DFT results

Within r²SCAN, cubic La3Mg3Ir (Fd-3m, cubic) is found to have an iridium electric field gradient (Vzz) of 3.27 ×10²¹ V/m², an asymmetry parameter η of the Ir EFG tensor of 0.00, an Ir quadrupolar coupling magnitude of 64.5 MHz and a highest NQR transition frequency for Ir of 32.2 MHz.
Within r²SCAN, orthorhombic LaYNiIr (Amm2, orthorhombic) is found to have an iridium electric field gradient (Vzz) of -14.1 ×10²¹ V/m² and an asymmetry parameter η of the Ir EFG tensor of 0.82.
Within r2SCAN+rVV10, monoclinic La3AsN (C2/m, monoclinic) is found to have an arsenic electric field gradient (Vzz) of 4.78 ×10²¹ V/m², an asymmetry parameter η of the As EFG tensor of 0.33, an As quadrupolar coupling magnitude of 35.9 MHz, a highest NQR transition frequency for As of 18.3 MHz, a nitrogen electric field gradient (Vzz) of 1.44 ×10²¹ V/m² and an asymmetry parameter η of the N EFG tensor of 0.76.
Within r2SCAN+rVV10, rhombohedral Rb3Ce3USe8 (R-3m, rhombohedral) is found to have a rubidium electric field gradient (Vzz) of -4.16 ×10²¹ V/m², an asymmetry parameter η of the Rb EFG tensor of 0.24, a Rb quadrupolar coupling magnitude of 13.4 MHz and a highest NQR transition frequency for Rb of 6.78 MHz.
tetragonal Pu2TcAu (P4/mmm, tetragonal) was studied in r²SCAN, where its gold electric field gradient (Vzz) equals 1.92 ×10²¹ V/m² and its asymmetry parameter η of the Au EFG tensor equals 0.00.
monoclinic BaSr3Ga (C2/m, monoclinic) was studied in r²SCAN, where its barium electric field gradient (Vzz) equals 6.49 ×10²¹ V/m², its asymmetry parameter η of the Ba EFG tensor equals 0.80, its Ba quadrupolar coupling magnitude equals 37.0 MHz, its highest NQR transition frequency for Ba equals 20.4 MHz, its gallium electric field gradient (Vzz) equals -6.47 ×10²¹ V/m² and its asymmetry parameter η of the Ga EFG tensor equals 0.35.
Within r2SCAN+rVV10, Ra2HgSb2 (Ibam) is found to have a mercury electric field gradient (Vzz) of 3.19 ×10²¹ V/m², an asymmetry parameter η of the Hg EFG tensor of 0.32, a Hg quadrupolar coupling magnitude of 29.8 MHz and a highest NQR transition frequency for Hg of 15.2 MHz.
Within r²SCAN, Ce2GeNbN5 (Cmc21) is found to have a germanium electric field gradient (Vzz) of 7.72 ×10²¹ V/m², an asymmetry parameter η of the Ge EFG tensor of 0.21, a Ge quadrupolar coupling magnitude of 36.6 MHz, a highest NQR transition frequency for Ge of 6.07 MHz, a niobium electric field gradient (Vzz) of 5.00 ×10²¹ V/m² and an asymmetry parameter η of the Nb EFG tensor of 0.05.
triclinic HgGeF5 (P-1, triclinic) was studied in r2SCAN+rVV10, where its mercury electric field gradient (Vzz) equals -27.8 ×10²¹ V/m², its asymmetry parameter η of the Hg EFG tensor equals 0.24, its Hg quadrupolar coupling magnitude equals 260 MHz and its highest NQR transition frequency for Hg equals 131 MHz.
Within r²SCAN, orthorhombic CaIrZn2 (Cmcm, orthorhombic) is found to have an iridium electric field gradient (Vzz) of 3.07 ×10²¹ V/m² and an asymmetry parameter η of the Ir EFG tensor of 0.80.
Within r²SCAN, tetragonal CdAu2F8 (P4/mcc, tetragonal) is found to have a gold electric field gradient (Vzz) of -22.9 ×10²¹ V/m², an asymmetry parameter η of the Au EFG tensor of 0.14, an Au quadrupolar coupling magnitude of 303 MHz and a highest NQR transition frequency for Au of 152 MHz.
orthorhombic Y3Au2Zn3 (Cmcm, orthorhombic) was studied in r²SCAN, where its gold electric field gradient (Vzz) equals 25.6 ×10²¹ V/m², its asymmetry parameter η of the Au EFG tensor equals 0.49, its Au quadrupolar coupling magnitude equals 338 MHz and its highest NQR transition frequency for Au equals 176 MHz.